{"compound": "SrCaSn", "space_group": "Pnma", "method": "r²SCAN+rVV10", "volumetric mass density [g/cm^3]": 3.95, "E_compound − E_competing phases [meV atom⁻¹]": -36, "E_coh [eV atom⁻¹]": 3.35}
{"compound": "Pb2GeTeSe2", "space_group": "P3m1", "method": "r²SCAN+rVV10", "volumetric mass density [g/cm^3]": 7.51, "E_compound − E_competing phases [meV atom⁻¹]": 40, "E_coh [eV atom⁻¹]": 3.44}
{"compound": "KIn5Se8", "space_group": "C2/m", "method": "HSE06 hybrid DFT", "calculated band-gap energy [eV]": 1.44}
{"compound": "fct CoPt", "system": "(100) surface", "method": "r²SCAN+rVV10", "surface energy σ [J/m²]": 2.61}
{"compound": "chalcopyrite copper aluminum disulfide", "system": "(101) surface", "method": "DD-RSH-CAM, as a correction to r²SCAN+rVV10", "depth of the valence band maximum below the vacuum level from DD-RSH-CAM [eV]": 6.88, "DD-RSH-CAM electron affinity [eV]": 2.98}
{"compound": "trirutile-type magnesium bismuthate", "method": "r²SCAN+rVV10", "volumetric mass density [g/cm^3]": 7.88, "E_compound − E_competing phases [meV atom⁻¹]": 13, "E_coh [eV atom⁻¹]": 4.12}
{"compound": "LaNiGa", "space_group": "P21/c", "method": "r²SCAN+rVV10", "K0 [GPa]": 68}
{"compound": "barium magnesium pyrophosphate (BaMgP2O7)", "space_group": "P21/c", "system": "(100) surface", "method": "r2SCAN meta-GGA", "ionization energy [eV]": 5.74}
{"compound": "Bi10Se3", "space_group": "R-3m", "method": "r²SCAN+rVV10", "cell volume per atom [Å³ per atom]": 32.8}
{"compound": "Li2MgTiO4", "space_group": "I-42m", "method": "HSE06 hybrid DFT", "cell volume per atom [Å³ per atom]": 11.1}
{"compound": "FeVMoO7", "space_group": "P-1", "method": "r²SCANh", "calculated band-gap energy [eV]": 3.28}
{"compound": "SmIO5", "space_group": "C2/c", "method": "r2SCAN meta-GGA", "cell volume per atom [Å³ per atom]": 14.3}
{"compound": "Zr6FeGa2", "space_group": "P-62m", "method": "r2SCAN meta-GGA", "cell volume per atom [Å³ per atom]": 19.9}
{"compound": "cubic perovskite BaNbO3", "space_group": "Pm-3m", "method": "DFT (PBEsol)", "shear modulus G [GPa]": 98, "Young modulus [GPa]": 251}
{"compound": "Ba4Mn3O10", "space_group": "Cmce", "system": "neutral Mn-site vacancy (VMn)", "method": "r²SCAN+U", "change in total supercell magnetisation on introducing a vacancy [μB]": 1}
{"compound": "Cu2ZnSiSe2S2", "space_group": "Pc", "method": "r2SCAN meta-GGA", "shear modulus G [GPa]": 35, "Young modulus [GPa]": 91}
{"compound": "CaPt4Ga2", "space_group": "P42/mnm", "method": "DFT (PBEsol)", "K0 [GPa]": 167}
{"compound": "Nb18Ga11Sn", "space_group": "C2", "system": "dilute Sn solute", "method": "r2SCAN meta-GGA", "enthalpy of solution of the dopant [eV]": 0.06, "solute misfit volume ΔV [Å^3]": 7.8, "dopant–vacancy binding energy [eV]": 0.62}
{"compound": "NaSbBr4", "space_group": "P2/c", "method": "HSE06 hybrid DFT", "calculated band-gap energy [eV]": 3.36}
{"compound": "TaWB", "space_group": "Fmmm", "system": "(001) surface", "method": "r2SCAN meta-GGA", "surface energy σ [J/m²]": 3.02}
{"compound": "Rb4Au6Se3S2", "space_group": "P31m", "method": "r²SCAN+rVV10", "E_f [eV atom⁻¹]": -0.68}
{"compound": "CaMn2F6", "space_group": "P-31m", "method": "r2SCAN meta-GGA", "volumetric mass density [g/cm^3]": 3.51, "E_compound − E_competing phases [meV atom⁻¹]": 40, "E_coh [eV atom⁻¹]": 4.84}
{"compound": "Li3Cu4Si2", "space_group": "P-3m1", "method": "r2SCAN meta-GGA", "shear modulus G [GPa]": 56, "Young modulus [GPa]": 139}
{"compound": "Ca16AlV15O48", "space_group": "P-1", "method": "r²SCAN+U", "K0 [GPa]": 189}